{"compound": "MoO₂Cl₂ on a fluorinated β-Ga₂O₃(010) slab with 2.9 terminal and 8.7 bridging F per square nanometre", "system": "adsorbed as the whole molecule, 0.73 per square nanometre", "method": "rev-vdW-DF2//r2SCAN+rVV10", "remark": "not checked against measurements; the surface is metastable, as it has a lower form", "E_ads (negative for stable adsorption) [eV]": -1.29}
{"compound": "substitutional Si on the Al site at the 180° domain wall lying in the (101̄0) plane of wurtzite AlN", "system": "IDB* in the zigzag orientation, +4% equibiaxial strain transverse to the polarization, +1 charge state, 94 Å² of boundary per defect, propagation restricted to a planar wall", "method": "PBEsol on r2SCAN+rVV10 geometries", "remark": "not checked against measurements", "clean-wall barrier for an equal wall area [eV]": 1.765}
{"compound": "hexagonal GaN", "space_group": "P6₃mc, hexagonal", "system": "B4 structure, tensile axis ∥ [101̄0], uniaxial stress state", "method": "RPBE", "σ_true at 15% tensile strain [GPa]": 30.1, "σ_true at 16.5% tensile strain [GPa]": 30.7, "σ_true at 17% tensile strain [GPa]": 30.6, "σ_true at 17.5% tensile strain [GPa]": 30.5, "σ_true at 18.1% tensile strain [GPa]": 30.0, "σ_true at 18.8% tensile strain [GPa]": 29.1}
{"compound": "hexagonal MoP", "system": "J ⟂ [0001] within the (112̄0) surface plane, single crystal, Fuchs-Sondheimer-type diffuse surfaces with p = 0", "method": "r2SCAN + a Boltzmann size-effect model", "remark": "not checked against measurements; its bulk resistivity comes from a calculation that missed its lab check", "ρ(295 K) of a square wire, w = h = 5 nm [μΩ cm]": 38.0, "ρ(295 K) of a square wire, w = h = 10 nm [μΩ cm]": 24.9, "ρ(295 K) of a square wire, w = h = 20 nm [μΩ cm]": 18.3}
{"compound": "initially bare amorphous InGaZnO4, after replacing 6.0 O per nm² by 2 Br each", "system": "1.16 nm² cell", "method": "r2SCAN+rVV10", "remark": "a rebuilt layer, which a real surface needn't reach; one patch of a glass that a learned potential made", "average Bader atomic charge before the modification, for lifted surface Zn bonded to 2 of the added Br [e]": 1.28, "average Bader atomic charge after the modification, for lifted surface Zn bonded to 2 of the added Br [e]": 1.21, "mean interatomic distance r(Zn–O) in the unmodified structure for back bonds that remain intact when surface Zn binds 2 added Br and is lifted [Å]": 1.825, "⟨d(Zn–O)⟩ after modification (unbroken back bonds, lifted surface Zn bound to 2 added Br) [Å]": 1.937}
{"compound": "an isolated pair of neutral Y and In atoms", "system": "lowest electronic state found, classical scattering by the repulsive part of the potential, by centre-of-mass energy", "method": "scalar-relativistic LDA", "remark": "not checked against measurements", "transport cross section at 100 eV [Å²]": 5.20, "transport cross section at 300 eV [Å²]": 3.23, "transport cross section at 1000 eV [Å²]": 1.82, "transport cross section at 3000 eV [Å²]": 0.965}
{"compound": "zinc-blende AlP", "space_group": "F-43m", "system": "Ta on Al's site", "method": "HSE06", "remark": "spin-orbit coupling matters here, and is left out; less sure for a partly filled d or f shell", "transition level ε(+2/+1) measured from the VBM [eV]": 0.69, "transition level ε(+2/+1) measured down from the CBM [eV]": 1.60, "transition level ε(+1/0) measured from the VBM [eV]": 1.32, "transition level ε(+1/0) measured down from the CBM [eV]": 0.96}
{"compound": "amorphous Al2O3 with 7.2 OH per nm²", "system": "reaction WF6 → WF5* + F* at a full inhibitor layer of acetic acid (bound by AcOH + OH* → C2H3O2* + H2O; 5.4 per nm²), 1.11 nm² cell", "method": "HSE06-D3(BJ)//r2SCAN+rVV10", "remark": "not checked against measurements; one patch of a glass that a learned potential made; other bonds change too; the reference layer relaxed to a lower form; the slab has a lower form", "E(adsorbed products) − E(separated reactants) [eV]": 0.30}
{"compound": "H(ads) on Ru(0001) with an existing CO coverage of 9.8 nm⁻²", "system": "1.02 nm² surface supercell", "method": "optB88-vdW//rev-vdW-DF2", "remark": "the same calculation in rev-vdW-DF2 missed its lab check on clean surfaces", "formation energy with H₂(g) as the reference state [eV]": -0.46, "weakening of adsorption relative to the clean surface (positive if weaker) [eV]": 0.09}
{"compound": "Al3Zr", "space_group": "I4/mmm", "system": "interstitial C, D023 structure", "method": "r2SCAN", "relaxation volume in a 200-site supercell [Å³]": 8.0, "nearest defect atom–Al distance [Å]": 2.02, "Bader net charge of the carbon atom forming the defect [e]": -3.29}
{"compound": "hexagonal Laves phase HfAl₂", "system": "DFT-r2SCAN optimised crystal structure", "method": "PBEsol + Boltzmann transport with a constant relaxation time", "remark": "the same calculation in r2SCAN missed its lab check on Hall coefficients for a constant mean free path; a component's sign depends on the scattering that is assumed", "ordinary Hall coefficient for B ∥ a and ω_cτ ≪ 1 at 295 K (R_H < 0 for electrons) [×10⁻¹⁰ m³/C]": 7.42, "normal Hall coefficient at 295 K in a weak magnetic field parallel to c (negative for n-type conduction) [×10⁻¹⁰ m³/C]": -10.2, "ordinary Hall coefficient R_0 in the weak-field limit at 295 K, averaged over directions (negative for electron-like carriers) [×10⁻¹⁰ m³/C]": 1.56}
{"compound": "tetragonal Al₄Ca", "space_group": "I4/mmm, tetragonal", "system": "no deviation from stoichiometry", "method": "RPBE + transition-state theory with r2SCAN vibrations", "remark": "the same calculation in r2SCAN missed its lab check on diffusion in compounds; a lower path may exist", "E_a(D_f.u., ⊥ c, 300 °C) for net transport of whole formula units, non-tracer [eV]": 2.64, "lg(D_⊥c/(cm²/s)) for net, non-tracer transport of complete formula units, T = 100 °C": -37.7, "lg(D_⊥c/(cm²/s)) for net, non-tracer transport of complete formula units, T = 300 °C": -25.2, "lg(D_⊥c/(cm²/s)) for net, non-tracer transport of complete formula units, T = 400 °C": -21.8}
{"compound": "4H-SiC(0001) surface with each topmost Si atom capped by one H atom", "system": "O atom (in OH; bonded to H, and to Si of the surface; donating an H bond to O) of reacted O3 (split into OH (with H from the slab, on Si) and HO2 (with H from the slab, on Si)), surface concentration Γ = 1.02 nm⁻²", "method": "r2SCAN ΔSCF on r2SCAN+rVV10 geometries", "remark": "other products may be lower", "O 1s BE (vs. E_vac of the adsorbate-free surface, one-point calibration to experiment) [eV]": 536.95}
{"compound": "reaction Al(dmap)I* → AlI* + dmap* on Al/Ni-terminated NiAl(110)", "system": "dmap: 1-dimethylamino-2-propoxide", "method": "r2SCAN+rVV10//rev-vdW-DF2", "remark": "this method puts whole depositions too far uphill", "surface reaction energy ΔE, each adsorbate in its own cell [eV]": 1.03}
{"compound": "gas-phase dissociative ionization e⁻ + BMe2I → BMeI⁺ + CH3 + 2 e⁻", "method": "CCSD(T)//ωB97X-D3(BJ)", "remark": "not checked against measurements", "thermodynamic threshold (T = 0 K) [eV]": 10.91}
{"compound": "α-quartz SiO₂", "system": "O–Ge defect pair (Oᵢ–Ge(Si)), charge -1, spin 1/2, about C1 symmetry, nucleus: O with 1 Si at 1.79 Å, 1 Ge at 1.81 Å and 1 O at 2.04 Å, part of the defect, 2.04 Å from the atom with the most spin", "method": "r2SCAN on HSE06 geometries", "remark": "in a test radical the isotropic part was over 25% off the all-electron value", "¹⁷O isotropic hyperfine coupling constant [MHz]": -42.3, "oxygen-17 anisotropic hyperfine constant b, defined by A∥ = a + 2b [MHz]": -81.4}
{"compound": "a-Si₂N₂O", "system": "one H2O molecule, transition state at the bottleneck of one cell, in a ring of 7 Si, 6 N and 1 O atoms, centered 0.96 Å from the nearest atom of the unperturbed glass, shortest contact H–O 1.38 Å", "method": "r2SCAN+rVV10", "remark": "a learned potential made the glass; for the intact gas, which may also react with the glass", "ω_harm of the guest (highest mode, fixed host) [cm-1]": 3160, "harmonic wavenumber ν̃ of the 2nd highest guest mode in a rigid glass matrix [cm-1]": 2730, "3rd highest harmonic frequency of the guest (host atoms fixed) [cm-1]": 1680, "4th highest harmonic frequency from the guest-only partial Hessian [cm-1]": 980, "5th highest harmonic frequency from the guest-only partial Hessian [cm-1]": 900, "6th highest harmonic frequency from the guest-only partial Hessian [cm-1]": 850}
{"compound": "vacancy-compensated HfO₂:Y (space group Pca21, 6.25 at.% Y on a cation basis, 1.56% of O sites empty, dopants filling neighboring cation planes ⊥ c in turn)", "system": "cell and ions relaxed to zero stress, Hf₃₀Y₂O₆₃ cell, single-domain state, 1 along the long axis, 3 along P measured from the fluorite phase", "method": "PBEsol", "remark": "not checked against measurements", "elastic tensor component C11 [GPa]": 377, "elastic tensor component C22 [GPa]": 383, "elastic tensor component C33 [GPa]": 374, "elastic tensor component C23 [GPa]": 128, "elastic tensor component C13 [GPa]": 117, "elastic tensor component C12 [GPa]": 151}
{"compound": "wurtzite ZnO alloyed with Mg at 25% of cation sites, where Mg-containing and Mg-free basal cation planes alternate", "system": "no external stress, supercell composition Zn₃₆Mg₁₂O₄₈, one polar domain", "method": "PBEsol", "remark": "not checked against measurements", "elastic tensor component C11 [GPa]": 199, "elastic tensor component C12 [GPa]": 118, "elastic tensor component C13 [GPa]": 104, "elastic tensor component C33 [GPa]": 196, "elastic tensor component C44 [GPa]": 39}
{"compound": "anatase-phase TiO₂ in which 1 Al and 1 V replace Ti atoms in a cell of 8 formula units", "system": "lowest in energy of the arrangements tried, cell shape and volume relaxed", "method": "PBEsol", "remark": "the same calculation in r2SCAN+rVV10 missed its lab check; these methods wrongly put other TiO2 phases below rutile", "ΔE_tot w.r.t. the rutile-type phase [meV per formula unit]": -21.8}
{"compound": "gaseous SiHBr3⁺", "system": "doublet, cation of: tribromosilane", "method": "ωB97X-D3(BJ)", "Hirshfeld partial charge on silicon [e]": 0.39, "Hirshfeld partial charge on hydrogen [e]": 0.00, "Hirshfeld q_min(Br) [e]": 0.10, "most positive stockholder (Hirshfeld) charge of any Br atom [e]": 0.25, "Hirshfeld spin density on Si": 0.01, "Hirshfeld spin density on H": 0.00}
{"compound": "gaseous BClI2", "system": "name: chlorodiiodoborane", "method": "ωB97X-D3(BJ)", "ω_harm (mode 1 of 6, numbered by increasing wavenumber) [cm-1]": 117, "ω_harm (mode 2 of 6, numbered by increasing wavenumber) [cm-1]": 172, "ω_harm (mode 3 of 6, numbered by increasing wavenumber) [cm-1]": 294, "ω_harm (mode 4 of 6, numbered by increasing wavenumber) [cm-1]": 363, "ω_harm (mode 5 of 6, numbered by increasing wavenumber) [cm-1]": 771, "ω_harm (mode 6 of 6, numbered by increasing wavenumber) [cm-1]": 927}
{"compound": "Ti substituting for Al at the Σ3 (112)[11̄0] symmetric tilt grain boundary in CsCl-type RuAl", "system": "solute concentration per unit boundary area: 2.29 nm⁻²", "method": "PBEsol + Landauer transport", "remark": "the same calculation in r2SCAN missed its lab check on pure metals' clean boundaries; may not be converged", "solute-induced increase in specific grain boundary resistance [fΩ m²]": 0.026, "AR [fΩ m²]": 0.648, "mean probability of electron backscattering at the interface [%]": 47.0, "Landauer G/A [×10¹⁵ S/m²]": 0.7251}
{"compound": "gas-phase dissociation HfCl2(OiPr)⁻ → HfCl2 + OiPr⁻", "method": "ωB97M-V//ωB97X-D3(BJ)", "remark": "not checked against measurements", "dissociation energy D_0 [eV]": 4.40}